Calculated properties

Compound & System & Method & Remark & Shift of the vacuum level from the unmodified surface (against the potential deep in the slab) [eV] \\
\hline
Ge(100)-(2×1) with each dimer capped by two Cl, one per atom, plus 0.8 adsorbed O per nm² & surface area of 1.28 nm² per cell & HSE06//r2SCAN+rVV10 & a rebuilt layer, which a real surface needn't reach; r2SCAN+rVV10 missed its lab check on level shifts & 0.06 \\
bare 2×2-reconstructed Si(111) containing adatoms and rest atoms, following iodine adsorption to 7.8 × 10¹⁴ cm⁻² & surface area of 1.53 nm² per cell & r2SCAN+rVV10 & a rebuilt layer, which a real surface needn't reach; this method missed its lab check on level shifts & 0.24 \\
initially bare a-InGaZnO4 after replacement of 3.4 O/nm² with F (2 F per O replaced) & surface area of 1.16 nm² per cell & rev-vdW-DF2//r2SCAN+rVV10 & a rebuilt layer, which a real surface needn't reach; one patch of a glass that a learned potential made & 0.67 \\
OH/H-terminated GaN(10-10) (OH on every top Ga, H on every top N) with 6.1 OH nm⁻² exchanged for Br & surface area of 0.99 nm² per cell & HSE06//r2SCAN+rVV10 & - & 1.05 \\
initially bare tetragonal SrTiO3(001), SrO-ended, after replacing 0.8 O per nm² by S & 1.21 nm² cell & r2SCAN+rVV10 & - & 0.72 \\
fluorinated α-Al2O3(0001) (15.3 bridging F/nm²) after adsorption of 4.4 HF/nm² & surface area of 1.37 nm² per cell & r2SCAN+rVV10 & a rebuilt layer, which a real surface needn't reach & 0.20 \\
H-covered 4H-SiC(000-1) face (H:C = 1:1 in the top layer) after 3.1 H per nm² are replaced by I & surface area of 0.98 nm² per cell & HSE06//r2SCAN+rVV10 & on the hexagonally stacked one of this polytype's two terraces; r2SCAN+rVV10 missed its lab check on level shifts & 1.06 \\
bixbyite Y2O3(111), initially bare, in which S has replaced 6.2 O nm⁻² & surface area of 1.94 nm² per cell & r2SCAN+rVV10 & a rebuilt layer, which a real surface needn't reach & 2.08 \\
α-quartz SiO2(10-10) with 7.6 vicinal silanols per nm², after replacing 7.6 OH per nm² by Cl & 1.31 nm² cell & rev-vdW-DF2//r2SCAN+rVV10 & - & 0.24 \\
structurally rearranged, initially clean (001) face of monoclinic ZrO2 that has adsorbed 8.4 HCl molecules per square nanometer & surface area of 1.07 nm² per cell & r2SCAN+rVV10 & a rebuilt layer, which a real surface needn't reach & 0.98 \\
HCl-dosed m-WO3(001), initially clean, at an uptake of 1.8 HCl nm⁻² & surface area of 1.08 nm² per cell & rev-vdW-DF2//r2SCAN+rVV10 & - & 0.01 \\
initially bare rutile SnO2(110), after replacing 0.8 O per nm² by S & surface area of 1.29 nm² per cell & HSE06//r2SCAN+rVV10 & sensitive to the slab's thickness & 0.01 \\
initially bare rutile GeO2(110), after adsorbing 1.9 HCl per nm² & 1.07 nm² cell & HSE06//r2SCAN+rVV10 & sensitive to the slab's thickness & -0.21 \\
initially clean α-MoO3(010) surface after adsorption of 3.1 HCl molecules per nm² & surface area of 1.29 nm² per cell & HSE06//r2SCAN+rVV10 & a rebuilt layer, which a real surface needn't reach; the slab may be too thin & -1.10 \\
amorphous HfO2 with 6.7 OH per nm², after adsorbing 1.7 HCl per nm² & 1.20 nm² cell & r2SCAN+rVV10 & a rebuilt layer, which a real surface needn't reach; one patch of a glass that a learned potential made & 0.78 \\
diamond(111), with one H on each top C atom, after replacing 18.3 H per nm² by Cl & surface area of 0.88 nm² per cell & RPBE//r2SCAN+rVV10 & a rebuilt layer, which a real surface needn't reach; r2SCAN+rVV10 missed its lab check on level shifts & 2.79 \\
β-Si3N4(0001) with 6.0 NH2 and 6.0 NH per nm², after adsorbing 0.7 HF per nm² & 1.50 nm² cell & HSE06//r2SCAN+rVV10 & - & 0.27 \\
HBr/TiO2(110) (rutile, 3.5 molecules nm⁻² adsorbed on the clean surface) & surface area of 1.15 nm² per cell & RPBE//r2SCAN+rVV10 & a rebuilt layer, which a real surface needn't reach; sensitive to the slab's thickness & 0.57 \\
hydroxyl-terminated MgO(111) slab (13.1 bridging OH/nm²) that has adsorbed 6.6 HCl/nm² & surface area of 0.92 nm² per cell & HSE06//r2SCAN+rVV10 & a rebuilt layer, which a real surface needn't reach & 4.02 \\
H-decorated MoS2 single layer, 1.4 H adatoms per nm² & surface area of 1.40 nm² per cell & HSE06//r2SCAN+rVV10 & - & -0.26 \\
initially bare (111)-oriented Cu2O after a surface uptake of 9.7 × 10¹⁴ HBr/cm² & surface area of 1.24 nm² per cell & HSE06//r2SCAN+rVV10 & a rebuilt layer, which a real surface needn't reach & 0.41 \\
hexagonal La2O3(0001) with 0.8 HBr nm⁻² adsorbed on the initially clean surface & surface area of 1.20 nm² per cell & RPBE//r2SCAN+rVV10 & - & 0.44 \\
(100) surface of Si0.5Ge0.5, reconstructed p(2×2) with buckled dimers and initially bare, after adsorbing 13.1 O per square nanometre & surface area of 1.23 nm² per cell & HSE06//r2SCAN+rVV10 & a rebuilt layer, which a real surface needn't reach; one random arrangement of the alloy; r2SCAN+rVV10 missed its lab check on level shifts & -0.51 \\
(0001) surface of AlN, three quarters of its topmost aluminum atoms capped by NH2 and the remainder by NH3, following adsorption of 2.0 HCl per square nanometer & surface area of 1.00 nm² per cell & rev-vdW-DF2//r2SCAN+rVV10 & a rebuilt layer, which a real surface needn't reach; the polar slab has an unscreened field & 0.69 \\
GaAs (110) surface, bare before adsorption, with 4.4 × 10¹⁴ F atoms/cm² adsorbed & surface area of 1.35 nm² per cell & rev-vdW-DF2//r2SCAN+rVV10 & a rebuilt layer, which a real surface needn't reach; r2SCAN+rVV10 missed its lab check on level shifts & 0.91 \\